Calculated properties

Task: estimate the r2SCAN+rVV10 result for CsPrMgTe3 (No. 63).
Answer: electron effective mass for density of states calculations 0.76 m0, density of states effective mass of holes m_dh 1.11 m0, minimum energy separation to the next conduction band for states near the CBM 0.18 eV, electron effective mass in the lightest direction 0.27 m0, effective electron mass m_n* in the direction of largest mass 1.44 m0 and energy separation between the CBM and the opposite-spin conduction band edge 0.00 eV

Task: estimate the r²SCAN result for Ba2LaYPd4 (No. 6).
Answer: compression modulus 50 GPa

Q: What does r²SCAN give for the (201) surface of TmCu3I3Cl3 (C2/m)?
A: The E_surf is 0.18 J m-2.

Task: estimate the r²SCAN result for ZrSn3O8 (Pmn21).
Answer: compression modulus 208 GPa